Computed values

The reaction Li* + F* + CF3COOH(g) → Li vacancy + Li(CF3COO)(g) + HF(g) at a top Li atom (originally bonded to 5 F) on LiF(100) (1.18 nm² cell) was studied in RPBE//r2SCAN+rVV10 (remark: r2SCAN+rVV10 missed its lab check on which materials etch), where its overall reaction energy per atom removed equals 2.69 eV.